compound & space group & case & method & result \\
\hline
Ti8GeSi7 & P-1 & evaluated at temperature T = 600 K & r2SCAN & 3rd-order/2nd-order force ratio in percent for thermal displacements with classical statistics 18; four-phonon percentage of the total scattering rate of heat-carrying phonons 3 \\
MgVO2 & Fd-3m & evaluated at temperature T = 300 K & r²SCAN+U & 3rd-order/2nd-order force ratio in percent for thermal displacements with classical statistics 15; four-phonon percentage of the total scattering rate of heat-carrying phonons 5 \\
YAgO2 & P63/mmc & at 300 K & r2SCAN & 3rd-order/2nd-order force ratio in percent for thermal displacements with classical statistics 19; four-phonon percentage of the total scattering rate of heat-carrying phonons 17; percent of lattice heat conduction due to interband phonon tunneling 1 \\
ScGaO3 & P63cm & evaluated at temperature T = 300 K & r2SCAN & 3rd-order/2nd-order force ratio in percent for thermal displacements with classical statistics 15; four-phonon percentage of the total scattering rate of heat-carrying phonons 3; percent of lattice heat conduction due to interband phonon tunneling 6 \\
K4PtAs2 & R-3m & evaluated at temperature T = 300 K & r²SCAN+rVV10 & 3rd-order/2nd-order force ratio in percent for thermal displacements with classical statistics 28; four-phonon percentage of the total scattering rate of heat-carrying phonons 13; percent of lattice heat conduction due to interband phonon tunneling 10 \\
Ba3P14 & P21/c & evaluated at temperature T = 300 K & r2SCAN & 3rd-order/2nd-order force ratio in percent for thermal displacements with classical statistics 17; four-phonon percentage of the total scattering rate of heat-carrying phonons 10; percent of lattice heat conduction due to interband phonon tunneling 18 \\
Mg2HgZnS4 & I-42m & evaluated at temperature T = 300 K & r2SCAN & 3rd-order/2nd-order force ratio in percent for thermal displacements with classical statistics 23; four-phonon percentage of the total scattering rate of heat-carrying phonons 24; percent of lattice heat conduction due to interband phonon tunneling 4 \\
CoAsS & Pca21 & at 300 K & r2SCAN & 3rd-order/2nd-order force ratio in percent for thermal displacements with classical statistics 11; four-phonon percentage of the total scattering rate of heat-carrying phonons 3; percent of lattice heat conduction due to interband phonon tunneling 0.00 \\
CoSc2IrO8 & Cmmm & at 600 K & r²SCAN+U & 3rd-order/2nd-order force ratio in percent for thermal displacements with classical statistics 21; four-phonon percentage of the total scattering rate of heat-carrying phonons 12; percent of lattice heat conduction due to interband phonon tunneling 12 \\
Cu2MgSnTe4 & I-42m & evaluated at temperature T = 300 K & r²SCAN+rVV10 & 3rd-order/2nd-order force ratio in percent for thermal displacements with classical statistics 22; four-phonon percentage of the total scattering rate of heat-carrying phonons 19; percent of lattice heat conduction due to interband phonon tunneling 1 \\
Sr2ZnBiN & P21/m & evaluated at temperature T = 300 K & r²SCAN+rVV10 & 3rd-order/2nd-order force ratio in percent for thermal displacements with classical statistics 20; four-phonon percentage of the total scattering rate of heat-carrying phonons 7; percent of lattice heat conduction due to interband phonon tunneling 4 \\
Ba2SiSe4 & P21/m & at 600 K & r²SCAN+rVV10 & 3rd-order/2nd-order force ratio in percent for thermal displacements with classical statistics 27; four-phonon percentage of the total scattering rate of heat-carrying phonons 22; percent of lattice heat conduction due to interband phonon tunneling 31 \\
Au2Ga2Se3S & C2 & evaluated at temperature T = 300 K & r2SCAN & 3rd-order/2nd-order force ratio in percent for thermal displacements with classical statistics 21; four-phonon percentage of the total scattering rate of heat-carrying phonons 17; percent of lattice heat conduction due to interband phonon tunneling 8 \\
CuCo4GaS8 & F-43m & evaluated at temperature T = 600 K & r2SCAN & 3rd-order/2nd-order force ratio in percent for thermal displacements with classical statistics 19; four-phonon percentage of the total scattering rate of heat-carrying phonons 8; percent of lattice heat conduction due to interband phonon tunneling 3 \\
ZnAl2GeN4 & I-42m & at 600 K & r2SCAN & 3rd-order/2nd-order force ratio in percent for thermal displacements with classical statistics 19; four-phonon percentage of the total scattering rate of heat-carrying phonons 6; percent of lattice heat conduction due to interband phonon tunneling 1 \\
CoSc2TiO6 & R3 & evaluated at temperature T = 600 K & r²SCAN+U & 3rd-order/2nd-order force ratio in percent for thermal displacements with classical statistics 21; four-phonon percentage of the total scattering rate of heat-carrying phonons 11; percent of lattice heat conduction due to interband phonon tunneling 20 \\